First-principles data

## Mg$_4$VO$_5$ (space group I4/m)
Boltzmann equation in r²SCAN+U results
remark: without scattering by spins
lattice thermal conductivity in its worst direction at 300 K by the Boltzmann equation in r2SCAN+U: 33.17 W/(m K)
mean lattice thermal conductivity at 300 K by the Boltzmann equation in r2SCAN+U: 33.60 W/(m K)
mean lattice thermal conductivity in r2SCAN+U at 300 K in grains of 50 nm: 14.8 W/(m K)